B3LYP-D4/C-PCM with no outer waters predicts that [ReO₃(C₂H₄NO₂)(H₂O)] in water (distorted octahedral, singlet, ligand bound by 1 amine N and 1 carboxyl O; ligand, in any protonation state: glycinate) has a length of the bond between Re and the carboxyl O of the ligand of 2.069 Å, a rhenium–amine nitrogen bond length of 2.271 Å, a shortest Re–O_oxo bond distance of 1.712 Å, a longest Re–oxo distance of 1.725 Å and a rhenium–water bond length of 2.329 Å.